DFT results

compound & symmetry & case & method & remark & result \\
\hline
PdAl & P213 & - & PBEsol & - & density of states within about 0.4 eV of the Fermi level 0.284 states/eV per atom \\
Hf5Te8 & C2/m, no. 12 & neutral vacancy on the hafnium sublattice (V_Hf) (site 3 of 3), 26 atoms per supercell & OFR2 & - & density of states within about 0.4 eV of the Fermi level 0.369 states/eV per atom \\
Nb2TiVO8 & Imm2 & - & mBEEF & - & density of states within about 0.4 eV of the Fermi level 0.331 states/eV per atom; spin polarisation near the Fermi level 75.59 %; largest spin moment on one atom 2.226 μB \\
Y3ScIr4 & P4/mmm, no. 123 & neutral vacancy on the scandium sublattice (V_Sc), 32 atoms per supercell & PBEsol & doubtful & density of states within about 0.4 eV of the Fermi level 0.377 states/eV per atom \\
Co3Si & P6_3/mmc, no. 194 & - & MS-B86bl & - & density of states within about 0.4 eV of the Fermi level 0.909 states/eV per atom \\
TiMo & Pmmn, no. 59 & - & WC & - & density of states within about 0.4 eV of the Fermi level 1.190 states/eV per atom \\
Ta6W5Al & C2/m, no. 12 & - & r²SCAN & - & density of states within about 0.4 eV of the Fermi level 0.655 states/eV per atom \\
Sr2Cu3NiAs4 & P-4m2, no. 115 & neutral vacancy on the arsenic sublattice (V_As) (site 2 of 3), 30 atoms per supercell & rev-vdW-DF2 & - & density of states within about 0.4 eV of the Fermi level 0.482 states/eV per atom \\
Cr7Fe & R-3m, no. 166 & manganese substituting for iron (Mn_Fe), site fraction 1/4 & PBEsol & doubtful: the cells may be in different spin or electronic states, so their differences needn't come from the stated change & density of states within about 0.4 eV of the Fermi level 0.944 states/eV per atom; spin polarisation near the Fermi level 12.83 %; net spin moment of the cell 4.968 μB; largest spin moment on one atom 1.653 μB \\
Ca2AgCu4Ga3 & C222, no. 21 & - & TM & - & density of states within about 0.4 eV of the Fermi level 0.445 states/eV per atom \\
HfNbCoSi2 & C2/m, no. 12 & germanium substituting for silicon (Ge_Si) (next to 3 Co, 4 Hf, 1 Nb and 1 Si), site fraction 1/12 & HSE12s & - & density of states within about 0.4 eV of the Fermi level 0.364 states/eV per atom \\
ScCuGa2 & P4/mmm & - & TM & - & density of states within about 0.4 eV of the Fermi level 0.492 states/eV per atom \\
MnPtPd2 & P4/mmm, no. 123 & - & r2SCAN+rVV10 & - & density of states within about 0.4 eV of the Fermi level 0.759 states/eV per atom; spin polarisation near the Fermi level -9.68 %; largest spin moment on one atom 4.214 μB \\
BeCu2GeSe4 & I-42m, no. 121 & arsenic substituting for selenium (As_Se), site fraction 1/16 & PBEsol & - & density of states within about 0.4 eV of the Fermi level 0.248 states/eV per atom \\
Nb5Se4 & I4/m, no. 87 & - & HSE06 & - & density of states within about 0.4 eV of the Fermi level 0.412 states/eV per atom \\
VMo & Pm-3m, no. 221 & hafnium substituting for vanadium (Hf_V), site fraction 1/16 & PBEsol & - & density of states within about 0.4 eV of the Fermi level 0.850 states/eV per atom \\
SrIr4In6 & I-42m, no. 121 & - & PBEsol & - & density of states within about 0.4 eV of the Fermi level 0.662 states/eV per atom \\
La3CdO4 & Pm-3m, no. 221 & phosphorus substituting for oxygen (P_O) (next to 6 La), 6.25% P doping & PBEsol & - & density of states within about 0.4 eV of the Fermi level 0.358 states/eV per atom \\
NbPdGe & P-62m, no. 189 & neutral vacancy on the niobium sublattice (V_Nb), 27 atoms per supercell & SCAN & - & density of states within about 0.4 eV of the Fermi level 0.593 states/eV per atom \\
Pd3AgZn & C2/m & Au substituting for Ag, 1 in 6 & SCAN+rVV10 & - & density of states within about 0.4 eV of the Fermi level 0.439 states/eV per atom \\
TaWN & P4/nmm, no. 129 & antimony substituting for tantalum (Sb_Ta), site fraction 1/8 & WC & - & density of states within about 0.4 eV of the Fermi level 0.269 states/eV per atom \\
MgHfNiZn & F-43m & - & BEEF-vdW & - & density of states within about 0.4 eV of the Fermi level 0.552 states/eV per atom \\
Sc3MnAl3Si2 & P31m, no. 157 & neutral vacancy on the scandium sublattice (V_Sc), 27 atoms per supercell & r2SCAN+rVV10 & not the ground state & density of states within about 0.4 eV of the Fermi level 0.409 states/eV per atom; spin polarisation near the Fermi level -36.37 %; largest spin moment on one atom 3.202 μB \\
MgSc2In & Cmcm, no. 63 & - & mBEEF & - & density of states within about 0.4 eV of the Fermi level 0.722 states/eV per atom \\
YRh3P & I4mm & neutral Y vacancy, 25-atom cell & r²SCAN & - & density of states within about 0.4 eV of the Fermi level 0.699 states/eV per atom \\
Heusler MnRu2Sb & - & cobalt substituting for manganese (Co_Mn), site fraction 1/8 & PBEsol & - & density of states within about 0.4 eV of the Fermi level 0.650 states/eV per atom; spin polarisation near the Fermi level 63.66 %; net spin moment of the cell 30.24 μB; largest spin moment on one atom 3.483 μB \\
ZrFeGa5 & P4/mmm, no. 123 & neutral vacancy on the gallium sublattice (V_Ga) (12-fold site), 28 atoms per supercell & r2SCAN-L & - & density of states within about 0.4 eV of the Fermi level 0.435 states/eV per atom \\
NbMo3S2Se6 & Cm, no. 8 & neutral selenium antisite on the molybdenum site (Se_Mo) (site 1 of 3), 24 atoms per supercell & r2SCAN+D3(BJ) & - & density of states within about 0.4 eV of the Fermi level 0.412 states/eV per atom \\
Pt4GaSn & P4/mmm, no. 123 & cadmium substituting for gallium (Cd_Ga), site fraction 1/4 & r2SCAN+SOC & - & density of states within about 0.4 eV of the Fermi level 0.367 states/eV per atom \\
Ba3Ge2Si2 & Immm, no. 71 & neutral native germanium interstitial (Ge_i), 35 atoms per supercell & HISS & - & density of states within about 0.4 eV of the Fermi level 0.339 states/eV per atom \\
YRu6P4 & P-6m2, no. 187 & neutral vacancy on the ruthenium sublattice (V_Ru) (12-fold site), 33 atoms per supercell & MS-PBEl & doubtful: the average over energy may be far from the value at the Fermi level itself, and can even change the other way & density of states within about 0.4 eV of the Fermi level 0.464 states/eV per atom \\
Mg3Y3AgZn2 & P31m & neutral Y vacancy, 27-atom cell & HSE12 & - & density of states within about 0.4 eV of the Fermi level 0.555 states/eV per atom \\